DFT results

At the HSE06 hybrid DFT level, Ag substituting for Pd (13-fold site) in Pd3B (Pnma) (1 in 24) (remark: doubtful: it includes the strain energy of another functional's geometry) shows a substitutional energy of 0.9 eV.
According to r2SCAN meta-GGA, a substitutional cadmium impurity at the aluminum site in AlNbRu$_2$ (Fm$\bar{3}$m) (1 in every 8 substituted) has a substitutional energy of 2.6 eV.
At the r2SCAN meta-GGA level, a substitutional hydrogen impurity at the nitrogen site in InNTi$_2$ MAX phase (1 in every 8 substituted) shows a substitutional energy of 4.0 eV.
According to DFT (PBEsol), Au substituting for Pd (site 1 of 3) in Pd3Al (P4/mbm) (1 in 24) has a substitutional energy of 0.1 eV.
According to HSE06 hybrid DFT, As substituting for Sb (4-fold site) in Ba2Cu4GeSb3 (C222) (1 in 9) has a substitutional energy of 0.1 eV.
At the r2SCAN+rVV10 level, a substitutional bromine impurity at the oxygen site in ferric oxide (R$\bar{3}$c) (1 in every 24 substituted) (remark: doubtful) shows a substitutional energy of 3.8 eV.
According to HSE06 hybrid DFT, a substitutional nickel impurity at the palladium site in In$_7$Pd$_3$ (Im$\bar{3}$m) (1 in every 12 substituted) has a substitutional energy of 1.1 eV.
At the r2SCAN+D3(BJ) level, Zn substituting for Al in YAlGeO5 (Pbam) (1 in 4) shows a substitutional energy of 6.5 eV.
At the HSE06 hybrid DFT level, a substitutional niobium impurity at the titanium site (site 2 of 2) in AsC$_2$GaTi$_4$ (P$\bar{6}$m2) (1 in every 16 substituted) shows a substitutional energy of 0.2 eV.
According to SOGGA, a substitutional silver impurity at the indium site (next to 4 Au and 2 Ni) in Au$_5$In$_4$Ni (P$\bar{1}$) (1 in every 12 substituted) (remark: doubtful: it includes the strain energy of another functional's geometry) has a substitutional energy of 1.0 eV.
According to PET-OMat-S (machine-learned potential), a substitutional indium impurity at the aluminum site in AlS$_3$Y$_4$ (Cmmm) (1 in every 4 substituted) has a substitutional energy of 0.0 eV.
At the r2SCAN meta-GGA level, a substitutional tin impurity at the indium site in AsIn$_4$PSb$_2$ (I$\bar{4}$2m) (1 in every 16 substituted) (remark: doubtful) shows a substitutional energy of 0.7 eV.
At the r2SCAN meta-GGA level, Hf substituting for Y in YRh2PtB (P2/m) (1 in 6) shows a substitutional energy of 0.8 eV.
At the HSE06 hybrid DFT level, a substitutional yttrium impurity at the vanadium site (12-fold site) in Se$_4$V$_5$ (I4/m) (1 in every 15 substituted) shows a substitutional energy of 1.9 eV.
According to r2SCAN meta-GGA, a substitutional bismuth impurity at the germanium site (site 1 of 3) in Ge$_4$Ni$_2$TiZr (P4mm) (1 in every 16 substituted) has a substitutional energy of 1.6 eV.
According to r2SCAN meta-GGA, a substitutional palladium impurity at the platinum site (site 1 of 5) in Pt$_{14}$VZn (P4/mmm) (1 in every 28 substituted) has a substitutional energy of -0.3 eV.
At the rVV10 level, a substitutional niobium impurity at the tungsten site (next to 3 S and 3 Te) in S$_7$Ta$_2$TeW$_2$ (P3m1) (1 in every 8 substituted) shows a substitutional energy of -0.9 eV.
According to BLYP, a substitutional lead impurity at the germanium site (site 3 of 7) in Ge$_7$Si$_2$Sn$_7$ (P3m1) (1 in every 21 substituted) has a substitutional energy of 0.4 eV.
At the r2SCAN+rVV10 level, a substitutional bromine impurity at the selenium site in S$_5$SeZr$_3$ (P1) (1 in every 4 substituted) (remark: doubtful) shows a substitutional energy of -0.5 eV.
At the MS1 level, a substitutional zirconium impurity at the vanadium site (next to 1 Rh and 13 V) in RhV$_7$ (I4/mmm) (1 in every 28 substituted) (remark: doubtful: it includes the strain energy of another functional's geometry) shows a substitutional energy of 1.5 eV.
According to HSE06 hybrid DFT, Mn substituting for Ti (next to 1 Rh, 1 Ta and 9 Ti) in Ti8Ta2Rh (P-1) (1 in 24) has a substitutional energy of 1.5 eV.
At the SevenNet-0 (machine-learned potential) level, Ag substituting for Si in high-pressure clinoenstatite (MgSiO3) (C2/c) (1 in 8) shows a substitutional energy of 10.8 eV.
At the r2SCAN meta-GGA level, a substitutional germanium impurity at the oxygen site (site 1 of 4) in grossite (calcium dialuminate) (1 in every 28 substituted) shows a substitutional energy of 9.6 eV.
According to HSE06 hybrid DFT, a substitutional magnesium impurity at the gold site in AuKSe (Cmcm) (1 in every 8 substituted) (remark: doubtful: it includes the strain energy of another functional's geometry) has a substitutional energy of 0.4 eV.
At the rMS-RPBEl level, a substitutional palladium impurity at the gold site in AgAuCa$_2$ (Fm$\bar{3}$m) (1 in every 8 substituted) (remark: doubtful: it includes the strain energy of another functional's geometry) shows a substitutional energy of 0.4 eV.
According to DFT (PBEsol), a substitutional arsenic impurity at the nitrogen site (site 1 of 2) in CN$_3$Ta$_4$ (P$\bar{6}$m2) (1 in every 12 substituted) has a substitutional energy of 5.0 eV.
At the r2SCAN meta-GGA level, As substituting for Se (next to 3 Li, 2 Mn and 1 Sc) in Li2ScMnSe4 (P2/m) (1 in 16) (remark: doubtful: it includes the strain energy of another functional's geometry) shows a substitutional energy of 1.7 eV.
At the rMS-RPBEl level, a substitutional tin impurity at the zinc site (site 1 of 3) in Ca$_2$Ga$_3$InZn$_4$ (C222) (1 in every 12 substituted) (remark: doubtful: it includes the strain energy of another functional's geometry) shows a substitutional energy of 0.0 eV.
According to PBEsol+SOC, Pt substituting for Cu in B2 PdCu (Pm-3m) (1 in 16) has a substitutional energy of 0.4 eV.
At the r2SCAN meta-GGA level, a substitutional germanium impurity at the boron site in B$_2$O$_6$PtSr (R$\bar{3}$) (1 in every 8 substituted) shows a substitutional energy of 4.1 eV.
According to HSE06 hybrid DFT, a substitutional arsenic impurity at the antimony site (5-fold site) in Cu$_2$LaSb$_2$ (Cmme) (1 in every 12 substituted) (remark: doubtful: it includes the strain energy of another functional's geometry) has a substitutional energy of -0.2 eV.
According to r2SCAN+rVV10, a substitutional cobalt impurity at the iron site in Fe$_2$LiN$_3$Sr$_2$ (C2/c) (1 in every 8 substituted) (remark: doubtful: it includes the strain energy of another functional's geometry) has a substitutional energy of 0.4 eV.